We ran DFT-PBE on V_Y (q = 0) in yttrium tantalate in P21 (cell size N_atoms = 24) and found that its mean outward shift of the defect site's first shell of neighbours is 0.196 Å and its largest shift of a host atom is 0.922 Å.
We ran DFT-PBEsol on ordered Mg0.6Zn0.4O(1 0 0) in C2/m (12.9 Å thick) and found that its work function is 5.14 eV.
When B_S in ordered NiSe0.5S0.5 in P3m1 (1/9 substitution) is calculated with DFT-r2SCAN (remark: doubtful: it includes the strain energy of another functional's geometry), the substitution energy is 1.00 eV.
When the (11-20) surface of Li2NbBiO6 in R-3 (5.2 Å film) is calculated with SevenNet-l3i5 (machine-learned potential), the surface energy is 0.73 J/m2.